Simulation summary

ordered Sn<sub>0.0625</sub>Si<sub>0.4375</sub>Ge<sub>0.5</sub> (P1), silicon-site antimony (Sb<sub>Si</sub>) (site 2 of 7), 1 in every 14 substituted by GFN1-xTB (tight binding) => theoretical widest gap near the Fermi level 0.269 eV, theoretical gap between filled and empty levels 0.000 eV
Sn<sub>3</sub>Ge<sub>2</sub>Si (P3m1) by GGA-PBE => density of states within about 0.4 eV of the Fermi level 0.063 states/eV per atom, shear modulus (Hill average) 31.41 GPa, Young's modulus (Hill average) 77.02 GPa, elastic constant C11 93.14 GPa, elastic constant C12 26.52 GPa, elastic constant C13 20.66 GPa